Compound	Space group	System	Method	Remark	Result
Bi2 In1 Sb1 Te6	-	two-dimensional (2D) nanosheet	PBE	doubtful	ionization energy 5.3 eV
Al3 Cu2	P-3m1	-	PBEsol	-	cell volume per atom 15 Å3/atom
Ba1 Ca1 O6 Zr2	Amm2	-	LDA	-	E_form -3.6 eV/atom
Ag1 Co1 Cu6	P4/mmm	-2% equibiaxial strain in (001)	SevenNet-0 (machine-learned potential)	-	total energy per atom referenced to zero strain 3.468 meV/atom; ⟨σ_∥⟩ (tension positive) -2.345 GPa